First-principles data

Crystal; Space group; Functional; Lowest zone-centre optic mode frequency (negative when imaginary) [cm^-1]
W4N3; I4/mmm; SevenNet-0 (machine-learned potential); -365.6